Compound; Space group; Theory; Atomic volume [Å³/atom]
TbNb4S8; P63/mmc; r2SCAN; 20.8